Simulation summary

r2SCAN+U predicts that a (110) slab of Ba3Fe2TiO8 (space group P4/mmm, #123) (remark: may be polar) has a surface energy of 2.28 J/m².

DFT (r2SCAN) gives a (001) slab of Ni45IrTe32 (space group Pm, #6) a surface energy of 0.26 J/m².

DFT (r2SCAN) gives a (010) slab of Ag2ZnSiO4 (space group Pc, #7) a surface energy of 0.64 J/m².

DFT (LDA) gives a (101) slab of YPd5Hg2 (space group I4/mmm, #139) a surface energy of 1.58 J/m².

r2SCAN+rVV10 gives a (103) slab of CuAlBPN4 (space group I-4, #82) (remark: may be polar) a surface energy of 2.32 J/m².

DFT (r2SCAN) gives a (100) slab of Ca2PbSnSi2O10 (space group P21/c, #14) a surface energy of 0.73 J/m².

DFT-PBEsol gives the (11-21) surface of Ac3Mg3Ni2Zn (space group P-62m) (no spin) a surface energy of 0.90 J/m².

DFT (r2SCAN) predicts that a (211) slab of SrAu4Zn2 (space group I4/mmm, #139) has a surface energy of 0.77 J/m².

DFT (LDA) gives a (10-10) slab of La5Sn3Se (space group P63/mcm, #193) a surface energy of 1.00 J/m².

r2SCAN+rVV10 predicts that a (021) slab of Rb5SnO3 (space group C2/m, #12) (remark: perhaps lowered by a distortion) has a surface energy of 0.24 J/m².

DFT (r2SCAN) gives a (100) slab of Ag3NbS4 (space group P-43m, #215) (remark: may be polar) a surface energy of 0.50 J/m².

r2SCAN+rVV10 predicts that a (001) slab of Pt3Rh6Se16 (space group P-1, #2) has a surface energy of 0.45 J/m².

r2SCAN+D4 predicts that a (0001) slab of IrTe (space group P-3m1, #164) has a surface energy of 0.20 J/m².

DFT (r2SCAN) gives the (0001) surface of V2B5 (space group R-3m) a surface energy of 0.74 J/m².

DFT (r2SCAN) predicts that a (10-10) slab of Hf2V3Si (space group P63/mmc, #194) has a surface energy of 2.20 J/m².

DFT (r2SCAN) predicts that a (112) slab of Ca5Pt3 (space group I4/mcm, #140) has a surface energy of 0.75 J/m².